Simulation summary

At the HSE06 level, the C-Y pair (CN–YAl) in wurtzite aluminum nitride [P6₃mc] (charge 0, spin 1/2, about C3v symmetry, nucleus: Al with 4 N at 1.90 to 1.92 Å, 2.73 Å from the atom with the most spin) (remark: the isotropic part lacks core polarization) shows an aluminum-27 A-tensor principal value closest to zero of -3.93 MHz, an intermediate-magnitude principal component of A(²⁷Al) of -5.55 MHz and a largest-magnitude principal component of A(²⁷Al) of -5.55 MHz.